Simulation summary

1. free-standing (100) slab of monoclinic (P21/c) ZrO2 with 6 cation layers, 2 O adsorbed as peroxide per 28 Å² cell on each surface: r2SCAN+rVV10 (remark: not checked against measurements) vertical distance from cation layer 1 to cation layer 2, counted from the surface and averaged over the upper and lower faces 2.316 Å, vertical distance from cation layer 2 to cation layer 3, counted from the surface and averaged over the upper and lower faces 2.806 Å, vertical distance from cation layer 3 to cation layer 4, counted from the surface and averaged over the upper and lower faces 2.272 Å
2. gas-phase electron-impact dissociative ionization CrF2 + e⁻ → F⁺ + CrF + 2e⁻: r2SCAN-D4//ωB97X-D3(BJ) (remark: not checked against measurements) 0 K thermochemical limit for the reaction 22.63 eV
3. the Σ13 (431)[-111] symmetric tilt grain boundary in CsCl-type NiAl: DFT-PBEsol (remark: not checked against measurements) work of separation of the interface 2.92 J/m²
4. the Al-terminated θ-CuAl2(110) / 8.2 C atoms per nm² / Al2-terminated θ-CuAl2(110) junction, listed from the bottom up, close-packed rows parallel: r2SCAN + Landauer transport (remark: this method missed its lab check on sharp joins of pure metals; an idealized interface; a lower structure may exist) specific resistance 2.87 fΩ m², mean electron reflection probability 71.9 %, ballistic Landauer conductance per unit area 0.2510 ×10¹⁵ S/m²
5. Si (silicon), Cr–B defect pair (Cr_i–B_Si), charge 0, spin 5/2, about C3v symmetry, nucleus: Si with 4 Si at 2.34 to 2.36 Å, 4.81 Å from the atom with the most spin, mean of 3 alike: PBEsol on HSE06 geometries (remark: the isotropic part lacks core polarization) Fermi-contact hyperfine coupling a for silicon-29 -4.76 MHz, A_dip(²⁹Si) (A∥ = A_iso + 2A_dip) -0.57 MHz
6. ruthenium ad-atom on a free-standing single sheet of hexagonal BN: rev-vdW-DF2 (remark: such values missed their lab check) trap level Et − Ev (+1/0) 0.19 eV, charge-state transition energy E(+1/0) on the absolute vacuum scale -5.79 eV, trap level Et − Ev (0/−1) 3.85 eV, charge-state transition energy E(0/-1) on the absolute vacuum scale -2.13 eV
7. CCH2CH2CCCH2CHC on Ir(211): optB88-vdW//rev-vdW-DF2 (remark: the same calculation in rev-vdW-DF2 missed its lab check) ΔE_form (ref. CH4(g) and H2(g)) 6.27 eV
8. Cl_Mo defect at a depth of 2.3 Å in Mo/Si-terminated tetragonal MoSi2(110), Cl moves off-site on relaxation: RPBE on rescaled rev-vdW-DF2 geometries (remark: the same calculation in rev-vdW-DF2 missed its lab check on pure metals; a host atom moved far off its site; metastable, as a structure with a displaced host atom lies over 1 eV lower) substitution energy of Cl for Mo (Cl referenced to gas-phase HCl minus ½ H2, Mo to solid Mo) 7.01 eV, segregation energy relative to the equivalent site 4.6 Å below the surface (negative if this site is favored) -0.38 eV
9. a free-standing (101) film of 8 cation layers cut from tetragonal (P42/nmc) HfO2, indexed on a 3.6 × 3.6 × 5.2 Å cell, in-plane lattice relaxed, with areas as cut, bare: r2SCAN+rVV10 (remark: not checked against measurements; the film left that phase as it relaxed, and what it became depends on the search) mean nearest-neighbor cation–anion distance in cation layer 1 from the surface (two-face average) 2.131 Å, mean nearest-neighbor cation–anion distance in cation layer 2 from the surface (two-face average) 2.118 Å, mean nearest-neighbor cation–anion distance in cation layer 3 from the surface (two-face average) 2.117 Å, mean nearest-neighbor cation–anion distance in cation layer 4 from the surface (two-face average) 2.117 Å
10. gas-phase reaction Al(CH3CH(CH3)O)(N(CH3)2)2 → AlH(N(CH3)2)2 + CH3C(CH3)O: PBE0-D3(BJ) (remark: the same calculation in ωB97M-V missed its lab check on main-group barriers; the saddle lies below the separated products) activation enthalpy at 298 K (one step) 146.4 kJ/mol, Eyring activation entropy at 298 K and 1 bar (single step) -1 J/(mol K)
11. gaseous Sb(vinyl)3, name: trivinylantimony: ωB97X-D3(BJ) charge on the Sb atom from Hirshfeld population analysis (HPA) 0.30 e, Hirshfeld charge on each vinyl ligand -0.10 e
12. two-atom system of uncharged Kr and Mo in free space, lowest-energy state found, zero impact parameter, as a function of c.m. collision energy: scalar-relativistic ωB97M-V (remark: not checked against measurements) minimum approach distance at an energy of 1000 eV 0.640 Å, minimum approach distance at an energy of 3000 eV 0.4603 Å
13. the reaction Ta(CH3)3Cl2* → Ta(CH3)2Cl2* + CH3* on Al-terminated Al3Ta(110): rev-vdW-DF2 (remark: this method missed its lab check; DFT didn't follow the whole path) transition-state energy relative to the gas-phase reactant -0.23 eV
14. the reaction Ru(acac)2(CO)2* → Ru(acac)2(CO)* + CO* on Ru(0001) precovered with 1.3 acac per nm², 1.59 nm² cell, acac: acetylacetonate: r2SCAN+rVV10//rev-vdW-DF2 (remark: the same calculation in rev-vdW-DF2 missed its lab check on clean surfaces' barriers) activation barrier relative to the adsorbed reactant 0.44 eV, ΔETS relative to the clean surface (gas-phase reference for both) 0.34 eV
15. the reaction SiH3* → SiH2* + H* on Ni(111): r2SCAN+rVV10//rev-vdW-DF2 (remark: not checked against measurements) surface reaction energy ΔE, each adsorbate in its own cell -0.22 eV
16. fcc lead, (111)-oriented single crystal, current in the (111) plane at 90° to [10-1], completely diffuse boundary scattering at the surfaces: r2SCAN + a Boltzmann size-effect model (remark: not checked against measurements; the phonons aren't converged; the lattice has imaginary phonons at 295 K in one or more functionals) line resistivity at 295 K (5 nm CD, aspect ratio 1) 32.9 μΩ·cm, line resistivity at 295 K (10 nm CD, aspect ratio 1) 25.1 μΩ·cm, line resistivity at 295 K (20 nm CD, aspect ratio 1) 21.3 μΩ·cm
17. wurtzite GaN with Zn on 2.08% of the cation sites and O on 2.08% of the anion sites, fully relaxed, one Ga47ZnN47O SQS, uniform switching through the layered hexagonal (P6_3/mmc) structure: DFT (LDA) (remark: not checked against measurements) polarisation switching barrier 473.8 meV per formula unit, relative energy of the reversed state (initial state = 0, dopants not redistributed) 0.0 meV per formula unit
18. substitutional hafnium at the Zr site in the 180° polarization domain wall lying on (010) in Pca2_1 ZrO2, tetragonal mode in phase across the wall, in-register polar layers, 0 charge state, defect position (0, 0, 0) in nonpolar parent cell units, one defect every 54 Å² of wall, non-crossing wall motion (O within its cation tetrahedron): LDA on r2SCAN+rVV10 geometries (remark: not checked against measurements) barrier to the wall stepping through the defect in the more favorable direction 0.156 eV, activation energy for the domain wall to step through the defect (harder direction) 0.199 eV, largest overall uphill energy for the domain wall to get past the defect, easier of the two directions 0.217 eV, maximum cumulative energy rise as the domain wall passes the defect, harder direction 0.222 eV, clean-wall barrier for an equal wall area 0.174 eV
19. gaseous TiCl2(OtBu), name: (tert-butoxo)dichlorotitanium: ωB97X-D3(BJ) zero-point vibrational energy 3.509 eV
20. dissociative electron attachment to gas-phase PbO producing Pb⁻ and O: CCSD(T)//ωB97X-D3(BJ) (remark: not checked against measurements; some of this molecule's thresholds have a large triples correction) 0 K thermochemical limit for the reaction 3.66 eV
21. TaN (tantalum nitride) (No. 225), sheared along [110] on (001), cell otherwise free to relax: DFT-PBEsol (remark: not checked against measurements; in r2SCAN the structure is unstable, or nearly so, even before it's strained; another distortion may set in much earlier; earlier instabilities weren't tested) engineering shear strain at peak shear stress 42 %
22. the first transition state in the aqueous cleavage of the Si-N bond of Si(NH2)3-NH2 (a cluster model of silicon nitride) by HF with HCl, 3 further explicit waters, etchant at 1 mol/L, its parts already together, associative path; at this point: Si-F forms: B3LYP-D4/C-PCM Si–N distance to the leaving group 1.697 Å, imaginary frequency magnitude 148 1/cm, bond-forming Si–F distance 2.458 Å, forming bond–leaving group bond angle 172 deg
23. gas-phase reaction ZnCl2(PMe3) → ZnCl2 + PMe3: PBE0-D3(BJ) r(Zn-P), leaving ligand, reactant geometry 2.386 Å, overall Wiberg-Mayer bond order between the leaving ligand and the rest of the complex 0.31, relaxed force constant of the bond that breaks 84 N/m, Bader charge of the leaving ligand in the reactant 0.28 e, bond snapping energy (electronic, unrelaxed fragments) 167 kJ/mol
24. gas-phase reaction MgCl(SH) → MgCl + SH: a collision-limit estimate on r2SCAN-D4//PBE0-D3(BJ) (remark: not checked against measurements) log10 of the upper limit to the high-pressure-limit rate constant (s⁻¹) at 200 °C -20.3, log10 of the upper limit to the high-pressure-limit rate constant (s⁻¹) at 300 °C -13.8, log10 of the upper limit to the high-pressure-limit rate constant (s⁻¹) at 400 °C -9.3